compound, space group, system, experimental value, functional, remark, result
CdHgZn2S4, "R3m, rhombohedral", -, -, DFT-HSE06, -, theoretical E_g^dir 1.652 eV
PtZn3, I4/mmm, -, -, HSE03+SOC, -, DOS near E_F (about ±0.2 eV) 0.189 states/eV per atom; ⟨v_F⟩ 10.41 10⁵ m/s
Ge3Si, "P-4m2, tetragonal", at a pressure of 8 GPa, "Si0.25Ge0.75 (alloy, Fd-3m): electron mobility = 370 cm²/(V s) (2.9e+16 carriers per cm³)", PBEsol on HSE06 bands + SOC, doubtful, "direction-averaged μ_e at 300 K 550.0 cm²/(V s); 300 K electron mobility parallel to the basal plane 458.7 cm²/(V s); c-axis component of the electron mobility tensor at 300 K 732.7 cm²/(V s); 300 K hole mobility μ_p, avg. over crystal directions 2036 cm²/(V s); hole mobility in the ab plane at 300 K 2047 cm²/(V s); μ_h,c (300 K) 2014 cm²/(V s)"
Ta4W2Ti3, "P-3m1, trigonal", lattice parameters set to Ta4W2Mo3 values, -, WC, -, DOS near E_F (about ±0.2 eV) 1.415 states/eV per atom